Simulation summary

ordered In₀.₄Ga₀.₆P₀.₈As₀.₂(010) surface [No. 8], 6.0 Å thick film by HISS+SOC -> calculated smallest direct gap 1.720 eV
GaNiIr₂ [No. 225], Mn on the Ir site, sublattice concentration 1/16 by r2SCAN meta-GGA -> substitution energy -0.77 eV